Computed values

crystal & space group & theory & result \\
\hline
LaBN₂ & #167 & r²SCAN + SOC & valence split off energy 0.096 eV; valence spin splitting 0.00 meV; valence spin splitting coefficient α 0.00 eV Å; conduction spin splitting 0.00 meV; conduction spin splitting coefficient α 0.00 eV Å \\
Ba₈Ni₂Ag & #12 & r²SCAN & formation energy 0.04 eV/atom \\
SrCuScTe2S & Cmcm & r²SCAN & gap slope with pressure -46.6 meV/GPa; theoretical gap slope with log volume 2.46 eV; theoretical least direct gap slope with log volume 1.58 eV; hydrostatic bulk modulus 52.9 GPa \\
MnNiPtIn & #216 & r²SCAN & wavelength (dip in reflectance) 610 nm; reflectance (dip in reflectance) 45 % \\